| Compound | Symmetry | System | Functional | Result |
|---|---|---|---|---|
| Ba₂WO₅ | Pnma | platinum dopant on a tungsten site, 1 in 4 | DFT (r2SCAN) | lattice constant a 7.408 Å; lattice constant b 5.735 Å; lattice constant c 11.54 Å; mean distance from the doped site to its 6 nearest neighbours 1.962 Å; change in volume per atom -0.187 % |
| Ag₄Al₇(001) surface | C2/m | 13.1 Å film | DFT (r2SCAN) | surface energy 1.08 J/m² |